According to DFT-LDA, a neutral N vacancy (VN) (next to 2 Al and 2 B) in GaAlB2N4 (space group #38) (32-atom cell) has a net magnetic moment of the simulation cell (spin only) of 0.992 Bohr magnetons and a maximum local spin moment of 0.059 Bohr magnetons.
According to RPBE, a Zr substitutional on Sr (ZrSr) in Ba2SrPbO (space group #123) (under +3.6% of biaxial strain in the (001) plane, 16.7% Zr) (remark: doubtful: the moment doesn't fit the electron count, so bands are partly filled on this k-mesh) has a net magnetic moment of the simulation cell (spin only) of 1.493 Bohr magnetons and a maximum local spin moment of 1.030 Bohr magnetons.
According to DFT (PBEsol), Si5C2Ge3 (space group #8) has an electronic DOS in a window of about ±0.4 eV centered on the Fermi energy of 0.129 states/eV per atom.
At the DFT-LDA level, CoPt (space group #166) shows a net spin moment of 1.04 Bohr magnetons per atom. In experiments on CoPt (CuAu type, P4/mmm), the saturation moment per atom is 1 μB (0 K, ordered state).
According to PET-OMAD-S (machine-learned potential), In substituting for Si (next to 2 Ge, 1 Ni and 5 Pt) in Pt3NiGeSi3 (space group Pm) (1 in 12) has a substitutional energy of 0.67 eV.
According to SevenNet-l3i5 (machine-learned potential), ilmenite MgTiO3 has a formation energy per atom of -2.96 eV per atom. As measured, it has a formation enthalpy of -1573 kJ/mol (geikielite, rhombohedral, 298 K).
At the DFT-LDA level, a two-dimensional structure of WTe2 shows a valence band maximum below the vacuum level of 4.97 eV.
At the PET-OMAD-S (machine-learned potential) level, Li4Sc2TaNbS8 (space group #12) shows a G_VRH of 42.00 GPa, an E_Hill of 103.7 GPa and an ω_max(Γ) of the simulation cell of 385.9 cm^-1.
According to DFT (PBEsol), the (010) surface of FeNiB2 (space group Pmn21) (5.1 Å film) (remark: doubtful) has an electronic DOS in a window of about ±0.2 eV centered on the Fermi energy of 0.873 states/eV per atom.
According to DFT-LDA, a Mo substitutional on W (MoW) in Na2WO4 (space group #227) (1 in 4) (remark: doubtful: it includes the strain energy of another functional's geometry) has a substitutional energy of 0.44 eV.
At the DFT-LDA level, W substituting for Bi in PtBiTe (space group P213) (25% W) shows an electronic DOS in a window of about ±0.4 eV centered on the Fermi energy of 0.652 states/eV per atom.
At the PET-OMat-S+D3(BJ) (machine-learned potential) level, a neutral Se antisite on the S site (SeS) (site 3 of 4) in HfSSe (space group #6) (24-atom cell, from the pure elements) shows a formation energy E_f of 0.57 eV.